Simulation summary

monoclinic AlSc4YN6 (Pm, #6), neutral vacant Sc site (Va(Sc)) (site 2 of 4), 24-atom supercell, referenced to the pure elements; r2SCAN; defect formation energy: 9.9 eV
rhombohedral CrCaF6 (R-3, #148), neutral vacant Ca site (Va(Ca)), 32-atom supercell, referenced to the pure elements; PBEsol; defect formation energy: 9.5 eV
rhombohedral HfLaP2 (R-3m, #166), neutral interstitial B atom (B(i)), 28-atom supercell, referenced to the pure elements; MACE-MPA-0 (machine-learned potential); defect formation energy: 1.9 eV
trigonal Co8NbMg3 (P3m1, #156), neutral vacant Mg site (Va(Mg)) (next to 12 Co and 4 Mg), 36-atom supercell, referenced to the pure elements; PBEsol; defect formation energy: 2.5 eV
Hf2WTiO8 (C2), neutral Hf vacancy, 36-atom cell, from the pure elements; PBEsol; defect formation energy: 3.0 eV
tetragonal GaCu2AuTe4 (I-42m, #121), neutral vacant Te site (Va(Te)), 32-atom supercell, referenced to the pure elements; r2SCAN; defect formation energy: 1.7 eV
monoclinic Pt4La3Ge2 (C2/m, #12), neutral vacant La site (Va(La)) (site 2 of 2), 27-atom supercell, referenced to the pure elements; BEEF-vdW (remark: doubtful: it includes the strain energy of another functional's geometry); defect formation energy: 3.8 eV
tetragonal CoLa2MgC (P4/mmm, #123), neutral vacant Co site (Va(Co)), 30-atom supercell, referenced to the pure elements; PET-OMat-S (machine-learned potential); defect formation energy: 3.1 eV